Formula & Space group & System & Theory & Remark & Result \\
\hline
La3ScO6 & Amm2 & neutral La vacancy (site 2 of 2), 30-atom cell & r²SCAN & - & mean outward relaxation of the nearest neighbours around the defect 0.249 Å; largest displacement of a host atom 0.561 Å \\
CoSb2-type iridium dinitride & - & phosphorus-on-nitrogen substitution (site 1 of 2), 1 of 32 replaced & r²SCAN+D3(BJ) & doubtful: the cell isn't fully relaxed & substitution energy E$_{sub}$ -0.42 eV \\
orthorhombic CdHg$_{2}$SeTe$_{2}$(100) surface & Cmc2$_{1}$ & 6.7 Å thick & HSE06 & - & calculated direct band gap 2.142 eV \\
orthorhombic ordered ZnS$_{0.25}$Se$_{0.5}$Te$_{0.25}$ & Amm2 & indium-on-zinc substitution (next to 2 Se and 2 Te), 1 of 16 replaced & optB88-vdW & - & calculated widest gap in the density of states around E$_{F}$ 0.498 eV; calculated energy gap between occupied and unoccupied states 0.000 eV \\
hexagonal TaW$_{3}$N$_{4}$ & P-6m2 & - & r²SCAN & - & a-axis length 2.874 Å; c-axis lattice parameter 11.54 Å \\
hexagonal LaPt$_{3}$Cu$_{2}$ & P6/mmm & neutral native platinum interstitial, 36-atom simulation cell & r²SCAN+SOC & - & DOS near E$_{F}$ (about ±0.4 eV) 0.452 states/eV per atom \\
rhombohedral Ti$_{8}$CN$_{4}$ & R-3m & neutral nitrogen vacancy (site 2 of 2), 26-atom simulation cell & HSE06 & - & DOS near E$_{F}$ (about ±0.4 eV) 0.422 states/eV per atom \\
fergusonite yttrium orthoniobate & C2/c & tin-on-niobium substitution, 1 of 4 replaced & r²SCAN & - & a-axis length 7.138 Å; lattice constant b 10.97 Å; c-axis lattice parameter 5.130 Å; avg. dopant–NN distance (4 neighbors) 1.987 Å; relative variation of the volume per atom 0.805 % \\
hexagonal Zr$_{6}$MnPb$_{2}$ & P-62m & - & WC & - & DOS near E$_{F}$ (about ±0.4 eV) 1.074 states/eV per atom \\
UPtGe & Imm2 & (100) surface, 8.7 Å film & GGA-PBEsol & - & E$_{vac}$ − E$_{F}$ 3.97 eV \\
monoclinic Sn$_{3}$Se$_{3}$S & P2$_{1}$/m & freestanding sheet, 2-layer slab & HISS & - & calculated direct band gap 0.808 eV \\
Mo3Se4 & R-3 & Cu substituting for Mo, 1 in 12 & HSE06 & - & calculated energy gap between occupied and unoccupied states 0.000 eV \\